Computed values

compound	symmetry	case	method	remark	result
NO adsorbed on the Ir(111)(2×2)-O surface with O in fcc hollows at 1/4 ML	-	coverage 0.98 × 10¹⁴ cm⁻², molecular state	r²SCAN+rVV10	not checked against measurements	adsorption energy (negative if bound) -2.25 eV
a-InGaZnO4 (low density, 4.75 g/cc)	-	Ga atom (with a share of the trapped electrons; neighbours O at 1.77, 1.89, 1.90 and 1.92 Å; nearest metal Ga at 2.70 Å; 2.16 Å from the defect) at an O vacancy (charge 0; the missing O was bonded to 1 In, 2 Ga and 1 Zn; nearest metals Ga at 1.6 Å, In at 2.1 Å, Ga at 2.2 Å, Zn at 2.5 Å and Ga at 2.9 Å)	DFT-r2SCAN	not checked against measurements; a learned potential made the glass; with the core hole its sign may differ	initial-state Ga 1s binding-energy shift (relative to its element's mean in the defect-free film) -0.27 eV; initial-state Ga 1s binding-energy shift (relative to the same atom without the defect) 0.06 eV
pseudomorphic Pd on Pt(111)	-	-	r²SCAN+rVV10	this method missed its lab check on wetting; the slab's magnetism may be an artefact; this method wrongly makes the bulk metal magnetic	energy per atom to add monolayer 1 from the unstrained bulk metal (negative if it wets) -0.07 eV; energy per atom to add monolayer 2 from the unstrained bulk metal -0.04 eV; energy per atom to add monolayer 3 from the unstrained bulk metal 0.01 eV; change in surface energy from the first monolayer, against the bulk metal -0.16 J/m²
otherwise clean Si(001)-2×1	-	reaction PH2* → PH* + H* (decomposition of an adsorbed fragment; the group's H moves to a surface Si atom that is two bonds from its site, and its P atom bonds to a surface Si atom that is two bonds from its site) at the two atoms of one dimer (Ge-PH2 and Ge-H), 2.36 nm² cell	transition-state theory on RPBE//r²SCAN+rVV10	r2SCAN+rVV10 missed its lab check on barriers; a bare dimer is flat rather than buckled in some state	log10 of the rate constant of crossing the barrier in s⁻¹ (400 °C) 5.5; log10 of the rate constant of crossing the barrier in s⁻¹ (600 °C) 7.1; log10 of the rate constant of crossing the barrier in s⁻¹ (800 °C) 8.2; log10 of the rate constant of crossing the barrier in s⁻¹ (1000 °C) 8.9
Ta at the Ru(0001)/Si-terminated 3C-SiC(111) coincidence interface	-	ground-state solute site, one solute per 0.76 nm² of interface, lattice-matched at 4:3 surface cells with a 30° twist, SiC strained by 1.4% and 1.4%	DFT-r2SCAN	an idealized interface, with no sites tried inside the SiC	shortest Ta-C distance from the solute 2.46 Å; shortest Ta-Ru distance from the solute 2.68 Å; shortest Ta-Si distance from the solute 2.77 Å; Bader charge of the Ta solute 1.43 e; Hirshfeld magnetic moment of the Ta solute 0.00 μB; Voronoi volume of the Ta solute 14.7 Å³
O vacancy at the 180° domain boundary on the (100) plane in polar Pca2₁ HfO2	-	with the tetragonal pattern reversed and the polar layers in register, charge +2, defect at (0.25, 0.75, 0.25) of the non-polar parent's cell, 3-fold O site, one defect per 51 Å² of wall	r²SCAN+rVV10	not checked against measurements; uncorrected for its images' field, which can attract the wall	size of its energy difference between the two domains 0.001 eV
reaction cyclo[C(CH2CH3)CH2CH2CHCH]* → EtCpH* + H* on Al/Ir-terminated IrAl(110)	-	EtCpH: 1-ethylcyclopentadiene	r²SCAN+rVV10//rev-vdW-DF2	the same calculation in rev-vdW-DF2 missed its lab check; the barrier may be too low, as DFT didn't follow the whole path	activation barrier from the adsorbed reactant 0.46 eV
SiO2 film on the Si(001) substrate in model 3	-	O atom (bonded to 2 Si at 1.63 to 1.66 Å with an angle of 130°; 3.4 Å from the defect's centre; 0.8 Å into the amorphous SiO2 from the interface) at a Si dangling bond (backed by three Si) (charge 0; spin moment 1 μB; 0.9 Å into the Si from the interface) in a stack	PBEsol ΔSCF on HSE06 geometries	atoms' shifts narrowly missed their lab check; one small model of the interface	initial-state part of the O 1s shift (relative to the same atom without the defect) 0.01 eV; final-state (screening) part of the O 1s shift (relative to the same atom without the defect) -0.03 eV
wurtzite AlN	-	Sb_{Al} defect, q = +2, without phonon-carrier scattering, orientational average	r²SCAN + T-matrix and Boltzmann transport	this method missed its lab check on dopants that give free carriers; the defect's scattering is probably a little low	lattice thermal conductivity at 300 K (1e17 defects/cm³) 343 W/(m K); lattice thermal conductivity at 300 K (1e18 defects/cm³) 329 W/(m K); lattice thermal conductivity at 300 K (1e19 defects/cm³) 261 W/(m K); lattice thermal conductivity at 300 K (1e20 defects/cm³) 127 W/(m K); lattice thermal conductivity at 300 K (1e21 defects/cm³) 37.7 W/(m K)
orthorhombic ZrSi	Cmcm, #63	V_{Zr} defect	r²SCAN + defect scattering theory	not checked against measurements	residual resistivity in the dilute limit (averaged over directions) 55.1 μΩ cm per at.%; residual resistivity in the dilute limit (along a) 65.1 μΩ cm per at.%; residual resistivity in the dilute limit (along b) 58.6 μΩ cm per at.%; residual resistivity in the dilute limit (along c) 41.8 μΩ cm per at.%
the reaction CH3OH* → CH2OH* + H* on Mo(110) precovered with 2.7 CH2CHCH2 per nm²	-	1.12 nm² cell	harmonic transition-state theory on RPBE//rev-vdW-DF2	-	log10 of the forward rate constant in s⁻¹ (200 °C) 4.7; log10 of the forward rate constant in s⁻¹ (300 °C) 6.1; log10 of the forward rate constant in s⁻¹ (400 °C) 7.1; log10 of the backward rate constant in s⁻¹ (300 °C, per site at unit coverages) 5.1
α-cristobalite SiO2 (101) with silanol number αOH = 4.9 nm⁻² (single silanols)	-	adsorbed product of the step O-Hf(NEtMe)3* + glycol → O-Hf(NEtMe)2(OCH2CH2OH)* + HNEtMe (earlier: Hf(NEtMe)4 binds at O-H and loses NEtMe as HNEtMe), areal coverage of 0.61 per square nanometer	r²SCAN on r²SCAN+rVV10 geometries	the product may have lower forms	shift of the vacuum level by the adsorbate (relative to the adsorbate-free surface) -0.71 eV
wurtzite ZnO doped with 33.3% Mg on the cation sites	-	(0001) film, +3% biaxial strain, one Zn32Mg16O48 SQS, single-domain	DFT-PBEsol	not checked against measurements	elastic constant C11 187 GPa; elastic constant C12 102 GPa; elastic constant C13 98 GPa; elastic constant C33 118 GPa; elastic constant C44 49 GPa
polar orthorhombic (Pca21) ZrO2 with Gd on 6.25% of the cation sites and compensating vacancies on 1.56% of the O sites	-	(111) film at +2% biaxial strain, one quasi-random Zr30Gd2O63 cell, uniform polarization reversal with oxygen crossing the cation planes, through Pbcm	r²SCAN+rVV10	-	mean travel of the anions relative to the cations 0.800 Å; effective charge of an anion over its travel -2.00 e
bare α-Al2O3(0001)	-	surface Al atom (bonded to 3 O, and to O of the adsorbate; 0.4 Å above the adsorbate-free surface's top heavy atom) beside intact adsorbed AlMe2(OiPr), coverage 0.73 per nm²	PBEsol ΔSCF on r²SCAN+rVV10 geometries	its lab check passed, but had no case like this; its calibration, in a metal, may not carry over; at best metastable, as a reacted form is lower	core-level Al 2p3/2 binding energy (from the vacuum level of the adsorbate-free surface, calibrated to one measured line) 78.75 eV
deprotonation of [Pd(OH)2(H2O)2] to [Pd(OH)3(H2O)]⁻ and H⁺ in aqueous solution	-	-	ωB97M-V/C-PCM//B3LYP-D4 with no outer waters and a literature proton hydration energy	the same calculation in ωB97M-V/SMD missed its lab check	pKa at 25 °C 11.0